Computed values

formula  case  method  result
anion-doped polar o-HfO2 with 3.12% of the anion sites occupied by N and 1.56% of the O sites vacant as charge compensation  Hf32O61N2 cell, energetically most favorable orientation of this phase when held to the polar phase's (001) plane at 0% equibiaxial strain  r²SCAN+rVV10  ECN of Hf 6.7; average bond length of Hf 2.131 Å; ECN of O 3.4; average bond length of O 2.130 Å; ECN of N 3.8; average bond length of N 2.120 Å
polar orthorhombic (Pca21) Hf0.5Zr0.5O2  clamped to the polar phase's (011) plane at +1% biaxial strain, in its own lowest orientation, one quasi-random Hf16Zr16O64 cell  r²SCAN+rVV10  ECN of Hf 6.7; average bond length of Hf 2.139 Å; ECN of Zr 6.7; average bond length of Zr 2.151 Å; ECN of O 3.4; average bond length of O 2.144 Å